First-principles data

GaAl7N8 in Cm, B on N's site, an ordered alloy, on the 4b site with 3 Al + 1 Ga neighbours at a mean 1.90 Å; HSE06 (remark: this charge state isn't settled); distance from the B atom to its nearest neighbour, Ga (charge 0) 1.98 Å; displacement of the B atom from the lattice site (charge 0) 0.09 Å; distance from the B atom to its nearest neighbour, Ga (charge -1) 1.95 Å; displacement of the B atom from the lattice site (charge -1) 0.06 Å; distance from the B atom to its nearest neighbour, Ga (charge -2) 1.91 Å; displacement of the B atom from the lattice site (charge -2) 0.08 Å